DFT results

compound & symmetry & case & theory & shortest P-Ta distance [Å] & shortest P-N distance [Å] & distance of P from the nearest ideal N site (a vacated one) [Å] & distance of P from the nearest vacated Ta site [Å] \\
\hline
Ta2N & P-31m & P trapped at a vacancy of Ta, P next to 5 Ta and 1 N, host N displaced off the lattice sites & r2SCAN & 2.35 & 2.85 & 0.60 & 1.6 \\